B migration by the interstitial mechanism in Ti [P63/mmc] (at the highest saddle for diffusion within the (001) plane, B next to 6 Ti) was studied in r2SCAN meta-GGA, where its shortest B-Ti interatomic distance equals 2.11 angstrom, its B offset from the nearest ideal Ti position equals 1.44 angstrom and its B jump distance equals 2.94 angstrom.
Within r2SCAN meta-GGA, the bound B–vacancy pair, with the vacancy on the C site, in AlCTi2 [P6_3/mmc, no. 194] (B next to 6 Ti) is found to have a shortest B-Ti interatomic distance of 2.15 angstrom and a B–vacancy distance (vacancy on the nearest ideal C site) of 0.00 angstrom.